First-principles data

When the InSiSe3(0001) surface (P-31m, no. 162) (3 Se termination above Si) is calculated with r2SCAN+rVV10, the surface energy per unit area is 0.14 J m-2.
When the (100) surface of strontium gallium sulfide Sr2Ga2S5 (Pbca, no. 61) (half a plane of Sr2S2 termination above Ga, S, S, Ga, S, Sr2S2, S, Ga, S, S, Ga, Sr2S2 and Ga) is calculated with DFT-r2SCAN, the surface energy per unit area is 0.55 J m-2.
We ran r2SCAN+U on the (100) surface of orthorhombic FeGaO3 (Pna21) (ending in 3 O over Fe2Ga2O3) and found that its surface energy per unit area is 1.73 J m-2.
We ran DFT-r2SCAN on the Ga(SO4)F(11-1) surface (C2/c, no. 15) (O termination above S, O and 2 O) and found that its surface energy per unit area is 0.53 J m-2.